Calculated properties

Q: What does r2SCAN give for Ti9Ge2N8 [P63/mmc]?
A: The shear elastic modulus is 152 GPa and the Young's modulus of elasticity is 376 GPa.

Task: estimate the r2SCAN result for La2AlRuO6 [P21/c].
Answer: shear elastic modulus 67 GPa and Young's modulus of elasticity 179 GPa

Q: What does r2SCAN+rVV10 give for CuBi [Pmma]?
A: The shear elastic modulus is 15 GPa and the Young's modulus of elasticity is 40 GPa.

Task: estimate the r2SCAN result for Ho3Pt2 [R-3].
Answer: shear elastic modulus 13 GPa and Young's modulus of elasticity 36 GPa

Q: What does r2SCAN give for Lu2N [P-6m2]?
A: The shear elastic modulus is 67 GPa and the Young's modulus of elasticity is 163 GPa.

Q: What does r2SCAN+rVV10 give for β-Hg2MoO4?
A: The shear elastic modulus is 13 GPa and the Young's modulus of elasticity is 34 GPa.

Task: estimate the r2SCAN result for Li3Zn2SbO6 [C2/m].
Answer: shear elastic modulus 60 GPa and Young's modulus of elasticity 154 GPa

Q: What does r2SCAN give for Zr2Sn [Pnma]?
A: The shear elastic modulus is 52 GPa and the Young's modulus of elasticity is 136 GPa.

Task: estimate the r2SCAN result for WAl3 [C2/m].
Answer: shear elastic modulus 110 GPa and Young's modulus of elasticity 267 GPa

Task: estimate the r2SCAN+rVV10 result for Cs3Ga9Al4As10 [Pm-3].
Answer: shear elastic modulus 35 GPa and Young's modulus of elasticity 87 GPa

Q: What does r2SCAN give for NaBiW2O8 [I-4]?
A: The shear elastic modulus is 32 GPa and the Young's modulus of elasticity is 85 GPa.

Task: estimate the r2SCAN+D4 result for Sc4Se3SCl4 [P2/c].
Answer: shear elastic modulus 19 GPa and Young's modulus of elasticity 47 GPa